Simulation summary

Task: estimate the r2SCAN result for Ba4PaPu3O12 [C2/m].
Answer: ΔE_f -3.4 eV/atom

Task: estimate the r2SCAN result for tetragonal Sr2Zn4In3Sn [P-4m2, No. 115].
Answer: ΔE_f -0.4 eV/atom

Task: estimate the r2SCAN result for rhombohedral Y4ZnInAl2 [R-3m, No. 166].
Answer: width of the energy range where the principal components of Re ε differ in sign 0.00 eV and mean imaginary dielectric constant ε₂ due to interband transitions at wavelengths of 800 to 2500 nm 20

Task: estimate the r2SCAN result for rhombohedral Ba2Pd6SiAs [R-3m, No. 166].
Answer: average net Bader charge per Ba atom 1.33 e, average net Bader charge per Pd atom -0.51 e, average net Bader charge per Si atom 0.68 e and average net Bader charge per As atom -0.31 e

Q: What does r2SCAN+rVV10 give for triclinic C17H13NOS2 [P-1, No. 2]?
A: The average volume per atom is 10 Å³/atom.

Task: estimate the r2SCAN result for monoclinic Ti6Ir5Pt [C2/m, No. 12].
Answer: average Bader volume per Ti atom 9.1 Å^3, average Bader volume per Ir atom 20.9 Å^3 and average Bader volume per Pt atom 20.6 Å^3

Task: estimate the r2SCAN result for orthorhombic CaAu2Sb [Pmmm, No. 47].
Answer: Ca-site V_zz -1.03 ×10²¹ V/m², quadrupole asymmetry parameter for calcium 0.05, modulus of the calcium nuclear quadrupole coupling e²Qq/h 1.01 MHz, highest Ca NQR frequency 0.217 MHz, Sb-site V_zz -17.0 ×10²¹ V/m² and quadrupole asymmetry parameter for antimony 0.62

Q: What does r2SCAN give for tetragonal LaFeCoB2 [I-4m2, No. 119]?
A: The interband ε_2 at 3 eV is 11 and the interband ε_2 at 5 eV is 7.3.

Q: What does r2SCAN+rVV10 give for triclinic (HBr)(Br2) [P-1, No. 2]?
A: The ΔE_f is -0.1 eV/atom.

Task: estimate the r2SCAN result for tetragonal RhPdPtSb [P4/nmm, No. 129].
Answer: average net Bader charge per Rh atom -0.27 e, average net Bader charge per Pd atom -0.11 e, average net Bader charge per Pt atom -0.39 e and average net Bader charge per Sb atom 0.77 e

Task: estimate the r2SCAN result for NbAu4 [I4/mmm].
Answer: modulus of rigidity 29.7 GPa, Young's modulus (Y) 83.9 GPa, negative ratio of transverse to axial strain 0.41, crystal density 16.7 g/cm3, K 161 GPa and universal anisotropy factor A_U 1.4

Task: estimate the r2SCAN+rVV10 result for monoclinic Tl2USbTe4 [P2/m, No. 10].
Answer: minimum antimony–tellurium bond distance d_min 3.11 Å, minimum uranium–tellurium bond distance d_min 3.15 Å and minimum thallium–tellurium bond distance d_min 3.40 Å